Simulation summary

Calculations on the VPt$_{5}$Ni$_{6}$ (001) surface [Immm, no. 71] (thickness t = 5.6 Å) with GGA-PBEsol yield a surface energy per unit area of 2.26 J/m².

With GGA-PBEsol, we obtain for the MnFeGa (110) surface [I4mm, no. 107] (thickness t = 7.3 Å) (remark: doubtful: the cells may be in different spin or electronic states, so their differences needn't come from the stated change) a surface energy per unit area of 2.38 J/m².

Calculations on the Hf$_{2}$Se$_{3}$ (100) surface [P2$_{1}$/m, no. 11] (thickness t = 12.7 Å) with PET-OMAD-S (machine-learned potential) yield a surface energy per unit area of 0.78 J/m².

Calculations on the Ta$_{5}$Ni$_{8}$ (10-11) surface [R-3m, no. 166] (thickness t = 4.1 Å) with MACE-MPA-0 (machine-learned potential) yield a surface energy per unit area of 2.33 J/m².

With LDA, we obtain for the K$_{2}$PtAs$_{2}$ (100) surface [Cmcm, no. 63] (thickness t = 12.6 Å) (remark: doubtful: it includes the strain energy of another functional's geometry) a surface energy per unit area of 0.39 J/m².

Calculations on the ErCuAl (10-10) surface [P-62m, no. 189] (thickness t = 6.0 Å) with SevenNet-0 (machine-learned potential) yield a surface energy per unit area of 1.24 J/m².

With HSEsol, we obtain for the BaScSi (100) surface [P4/nmm, no. 129] (thickness t = 4.8 Å) (remark: doubtful: it includes the strain energy of another functional's geometry) a surface energy per unit area of 0.81 J/m².

With rev-vdW-DF2, we obtain for the MgGa (11-20) surface [P-6m2, no. 187] (thickness t = 6.3 Å) (remark: doubtful: it includes the strain energy of another functional's geometry) a surface energy per unit area of 0.72 J/m².

Calculations on the TiNb (110) surface [P4/mmm, no. 123] (thickness t = 9.7 Å) with vdW-DF-cx (remark: doubtful: it includes the strain energy of another functional's geometry) yield a surface energy per unit area of 2.33 J/m².

Calculations on the Au$_{2}$Ag$_{3}$Zn$_{6}$ (100) surface [C2/m, no. 12] (thickness t = 12.5 Å) with GAM (remark: doubtful: it includes the strain energy of another functional's geometry) yield a surface energy per unit area of 0.55 J/m².

With MACE-MPA-0 (machine-learned potential), we obtain for the (100) surface of CrCo5 [C2/m] (3.7 Å film) a surface energy per unit area of 2.57 J/m².

Calculations on the ScSe$_{2}$ (001) surface [C2/m, no. 12] (thickness t = 10.4 Å) with LDA (remark: doubtful: it includes the strain energy of another functional's geometry) yield a surface energy per unit area of 0.49 J/m².

Calculations on the CuZrP$_{2}$ (100) surface [P4/nmm, no. 129] (thickness t = 5.3 Å) with PET-OMAD-S (machine-learned potential) yield a surface energy per unit area of 1.63 J/m².

With HSE, we obtain for the Nb$_{2}$Co$_{7}$ (001) surface [C2/m, no. 12] (thickness t = 17.5 Å) (remark: doubtful: it includes the strain energy of another functional's geometry) a surface energy per unit area of 2.23 J/m².

Calculations on the Rh$_{5}$Cu (010) surface [C2/m, no. 12] (thickness t = 5.6 Å) with BEEF-vdW (remark: doubtful: it includes the strain energy of another functional's geometry) yield a surface energy per unit area of 2.15 J/m².

Calculations on the Ba$_{2}$CN$_{2}$I$_{2}$ (010) surface [C2/m, no. 12] (thickness t = 7.1 Å) with r²SCAN yield a surface energy per unit area of 0.27 J/m².